single-layer SnS2 stacked on polar single-layer Ga2Se3 with the α-In2Se3 structure (1×1 on 1×1 unit cells, polar layer strained to match, value with its dipole toward SnS2 minus value with it pointing away) was studied in rev-vdW-DF2 (remark: not checked against measurements; rough, as the gap is nearly or fully closed; sensitive to the choice of valence shells), where its energy change per unit area equals -0.47 meV/Å^2.